According to DD-r²SCANH with spin-orbit coupling, K2Na2PdH4 [I4mm] has a calculated E_g of 1.37 eV.